DFT results

The removal of one surface atom as PdBr2(g) on initially clean Pd(111) after adsorption of 15.3 Br atoms per nm² (surface area of 0.79 nm² per cell) was studied in RPBE//r²SCAN+rVV10 (remark: not checked against measurements; a rebuilt layer, which a real surface needn't reach; an upper bound; its electronic state is in doubt; r2SCAN+rVV10's magnetism here may be an artefact), where its energy required for removal at the least strongly held site found, any ligands being taken from the surface equals 1.95 eV.
Within rev-vdW-DF2//r²SCAN+rVV10, the removal of one surface atom as SiBr4(g) on reconstruction of the clean β-phase Si₃N₄ (0001) face, with 2.7 N removed per nm² and 3 Br put in place of each (surface area of 1.50 nm² per cell) (remark: not checked against measurements; a rebuilt layer, which a real surface needn't reach; an upper bound) is found to have an energy required for removal at the least strongly held site found, any ligands being taken from the surface of 2.29 eV.
The removal of one surface atom as TiF4(g) on reconstructed clean C54-TiSi₂(001) after adsorption of 11.5 F per nm² (surface area of 1.57 nm² per cell) was studied in rev-vdW-DF2//r²SCAN+rVV10 (remark: not checked against measurements; a rebuilt layer, which a real surface needn't reach; an upper bound), where its energy required for removal at the least strongly held site found, any ligands being taken from the surface equals 3.09 eV.
The removal of one surface atom as GeH(g) on Ge(100)-(2×1), with one OH and one H on each dimer, and every OH on the same side of the row (1.28 nm² cell) was studied in HSE06//r²SCAN+rVV10 (remark: not checked against measurements; an upper bound), where its energy required for removal at the least strongly held site found, any ligands being taken from the surface equals 5.51 eV.
Within r²SCAN+rVV10, the removal of one surface atom as AuO(g) on initially bare Au(111), after adsorbing 6.9 O per nm² (0.87 nm² cell) (remark: not checked against measurements; a rebuilt layer, which a real surface needn't reach; an upper bound) is found to have an energy required for removal at the least strongly held site found, any ligands being taken from the surface of 4.73 eV.
The removal of one surface atom as Co(g) on initially clean Co(0001) after adsorption of 9.5 Cl atoms per nm² (surface area of 0.63 nm² per cell) was studied in r²SCAN+rVV10 (remark: not checked against measurements; an upper bound), where its energy required for removal at the least strongly held site found, any ligands being taken from the surface equals 5.39 eV.
Within RPBE//r²SCAN+rVV10, the removal of one surface atom as SiH3(g) on 4H-SiC(0001̄) with one H per top C atom, after an uptake of 8.1 H nm⁻² (surface area of 0.98 nm² per cell) (remark: not checked against measurements; a rebuilt layer, which a real surface needn't reach; an upper bound; on the hexagonally stacked one of this polytype's two terraces) is found to have an energy required for removal at the least strongly held site found, any ligands being taken from the surface of 2.83 eV.
The removal of one surface atom as SiF4(g) on Si(111):F (one F atop each top-layer Si atom) at an added F coverage of 1.7 per nm² (surface area of 1.15 nm² per cell) was studied in rev-vdW-DF2//r²SCAN+rVV10 (remark: not checked against measurements; a rebuilt layer, which a real surface needn't reach; an upper bound; its electronic state is in doubt), where its energy required for removal at the least strongly held site found, any ligands being taken from the surface equals 1.31 eV.